Computed values

PET-OMat-S (machine-learned potential) run on Zr2InAl (Pmmm), (110)-oriented surface, film thickness 7.5 Å finished: surface energy γ = 1.24 J m⁻²
HSE06 run on CsInBr2 (C2/c), point defect V_In (q = 0), pure-element reservoirs, 32-atom supercell (remark: doubtful: it includes the strain energy of another functional's geometry) finished: formation enthalpy = 0.98 eV
r²SCAN run on Y8SbTe4Se3 (R-3m) finished: D(E) averaged from about 0.4 eV below to about 0.4 eV above EF = 0.435 states/eV per atom
HSE06 run on MnCo4Pd (P2/m), (110)-oriented surface, film thickness 8.9 Å finished: E_vac − EF = 4.27 eV
HSE06+D3(BJ) run on Ga8TeSe6S (P3m1), point defect V_Se (q = 0) (site 3 of 6), 48 atoms/cell finished: theoretical largest spacing between adjacent energy levels near the Fermi level = 0.605 eV, theoretical energy separation between the highest filled and lowest empty states = 0.605 eV
PBEsol run on Cd3SbBr3 (Pm-3m) finished: volume per atom = 27.6 Å³ per atom
PBEsol run on CaPbGeO4 (Fdd2) finished: density = 6.144 g/cm3, ⟨dNN⟩ = 1.954 angstrom, a = 6.488 angstrom, b-axis length = 12.76 angstrom, lattice parameter c = 10.03 angstrom, mean Ca–neighbor distance (6 nearest neighbors) = 2.370 angstrom
HSE06 run on Ti8In2C3N3 (P-3m1), point defect Al_In, 25% Al doping finished: D(E) averaged from about 0.4 eV below to about 0.4 eV above EF = 0.256 states/eV per atom
WC run on LaZnAl2Si (I4mm), point defect V_La (q = 0), pure-element reservoirs, 25-atom supercell (remark: doubtful: it includes the strain energy of another functional's geometry) finished: formation enthalpy = 3.62 eV
r²SCAN run on Zn4CuAg3 (R-3m) finished: bulk modulus K = 109 GPa
PBEsol run on Cs2PbPdCl6 (Fm-3m), Pt substituting for Pd, 1 in 4 finished: D(E) averaged from about 0.4 eV below to about 0.4 eV above EF = 0.343 states/eV per atom
r²SCAN run on Ti2Pd3In (P-3m1), point defect Sc_Ti (next to 3 In, 8 Pd and 3 Ti), substitution level 1/12 finished: D(E) averaged from about 0.4 eV below to about 0.4 eV above EF = 0.826 states/eV per atom